Calculated properties

PET-OMAD-S (machine-learned potential) gives PbSiGeC (space group R3m) a frequency of the lowest Γ-point optical mode (negative values denote imaginary frequencies) of 74.38 cm⁻¹.

PET-OMat-S (machine-learned potential) predicts that ZrGeO4 (space group P-4m2) has a frequency of the lowest Γ-point optical mode (negative values denote imaginary frequencies) of -38.71 cm⁻¹.

MACE-MPA-0 (machine-learned potential) gives CuO (space group P6_3mc) a frequency of the lowest Γ-point optical mode (negative values denote imaginary frequencies) of 58.05 cm⁻¹.

DFT-PBEsol gives half-Heusler TiPtGe (+0.8% strain applied along the [001] axis) a frequency of the lowest Γ-point optical mode (negative values denote imaginary frequencies) of 197.9 cm⁻¹.

MACE-MPA-0 (machine-learned potential) predicts that TiAgCoAl (space group P4mm) has a frequency of the lowest Γ-point optical mode (negative values denote imaginary frequencies) of 95.27 cm⁻¹.

GFN1-xTB (tight binding) gives zinc-blende InAs (+2% strain applied along the [111] axis) a frequency of the lowest Γ-point optical mode (negative values denote imaginary frequencies) of 223.9 cm⁻¹.

EAM (force field) gives B2 NiAl (+1% strain applied along the [111] axis) a frequency of the lowest Γ-point optical mode (negative values denote imaginary frequencies) of 310.5 cm⁻¹.

r2SCAN+rVV10 predicts that Sb2Te3 (space group R-3m) (under biaxial strain of -3% in the (0001) plane) has a frequency of the lowest Γ-point optical mode (negative values denote imaginary frequencies) of 48.24 cm⁻¹.

PET-OMAD-S (machine-learned potential) predicts that Cs4HgP2 (space group R-3m) has a frequency of the lowest Γ-point optical mode (negative values denote imaginary frequencies) of 30.22 cm⁻¹.

MACE-MPA-0 (machine-learned potential) gives InPtAgGa (space group F-43m) a frequency of the lowest Γ-point optical mode (negative values denote imaginary frequencies) of 31.64 cm⁻¹.

PET-MAD-S 1.6+D3(BJ) (machine-learned potential) gives BiGaSe2Te (space group R3m) a frequency of the lowest Γ-point optical mode (negative values denote imaginary frequencies) of -37.36 cm⁻¹.

AM05 predicts that theta-TaN (space group P-6m2) has a frequency of the lowest Γ-point optical mode (negative values denote imaginary frequencies) of 535.4 cm⁻¹.

DFT-PBEsol gives InBa2NbO6 (space group P4/mmm) a frequency of the lowest Γ-point optical mode (negative values denote imaginary frequencies) of -196.6 cm⁻¹.

optB86b-vdW gives beta-LiAl (space group Fd-3m) a frequency of the lowest Γ-point optical mode (negative values denote imaginary frequencies) of 268.9 cm⁻¹.

PET-MAD-S 1.6 (machine-learned potential) predicts that Li4Au3Cu3Ge2 (space group Cm) has a frequency of the lowest Γ-point optical mode (negative values denote imaginary frequencies) of 17.73 cm⁻¹.

r2SCAN+rVV10 gives AuCl (space group P4_2/ncm) a frequency of the lowest Γ-point optical mode (negative values denote imaginary frequencies) of 28.56 cm⁻¹.

rev-vdW-DF2 gives B2NP (space group P-6m2) a frequency of the lowest Γ-point optical mode (negative values denote imaginary frequencies) of -207.2 cm⁻¹.

SevenNet-0 (machine-learned potential) gives Ta5CrC3Si3 (space group Cm) a frequency of the lowest Γ-point optical mode (negative values denote imaginary frequencies) of 73.61 cm⁻¹.

PET-OMat-S (machine-learned potential) predicts that PbSi2C3 (space group P3m1) (at 1.5 GPa) has a frequency of the lowest Γ-point optical mode (negative values denote imaginary frequencies) of 102.4 cm⁻¹.

GFN1-xTB (tight binding) predicts that Ga6PAs5 (space group P3m1) has a frequency of the lowest Γ-point optical mode (negative values denote imaginary frequencies) of 33.22 cm⁻¹.

PBE+D3(BJ) gives beta-InSe (space group P6_3/mmc) (under biaxial strain of -0.8% in the (0001) plane) a frequency of the lowest Γ-point optical mode (negative values denote imaginary frequencies) of 12.73 cm⁻¹.

DFT-PBEsol predicts that BSnN2Cl (space group I-4m2) has a frequency of the lowest Γ-point optical mode (negative values denote imaginary frequencies) of 162.6 cm⁻¹, a mean electronic dielectric constant ε∞ of 6.652 and an isotropically averaged refractive index n(λ → ∞) of 2.579.

DFT-PBEsol predicts that TiV3O8 (space group C2/m) has a frequency of the lowest Γ-point optical mode (negative values denote imaginary frequencies) of -244.1 cm⁻¹.

MACE-MPA-0 (machine-learned potential) predicts that WMoO6 (space group P4mm) (at 4.5 GPa) has a frequency of the lowest Γ-point optical mode (negative values denote imaginary frequencies) of -85.76 cm⁻¹.

MACE-MPA-0+D3(BJ) (machine-learned potential) gives Sn2GeSiO8 (space group Cmmm) a frequency of the lowest Γ-point optical mode (negative values denote imaginary frequencies) of 125.7 cm⁻¹.

PET-OMAD-S (machine-learned potential) predicts that YSc4In2N7 (space group R3m) has a frequency of the lowest Γ-point optical mode (negative values denote imaginary frequencies) of 67.88 cm⁻¹.

PET-OMat-S (machine-learned potential) gives TiMoCoAl (space group Pmmm) a frequency of the lowest Γ-point optical mode (negative values denote imaginary frequencies) of 104.0 cm⁻¹.

MACE-MPA-0 (machine-learned potential) gives NaYBiI (space group P4/mmm) a frequency of the lowest Γ-point optical mode (negative values denote imaginary frequencies) of 47.03 cm⁻¹.

SevenNet-l3i5 (machine-learned potential) predicts that AsGaAl2N4 (space group P-42m) has a frequency of the lowest Γ-point optical mode (negative values denote imaginary frequencies) of 114.9 cm⁻¹.

SevenNet-0 (machine-learned potential) predicts that Li2CoNiO4 (space group P-3m1) has a frequency of the lowest Γ-point optical mode (negative values denote imaginary frequencies) of -86.89 cm⁻¹.

GFN1-xTB (tight binding) gives Ge3Si5 (space group Cmm2) (-0.8% strain applied along the [010] axis) a frequency of the lowest Γ-point optical mode (negative values denote imaginary frequencies) of 71.81 cm⁻¹.

MACE-MPA-0 (machine-learned potential) predicts that Hf2CSi (space group Pmmn) has a frequency of the lowest Γ-point optical mode (negative values denote imaginary frequencies) of 34.14 cm⁻¹.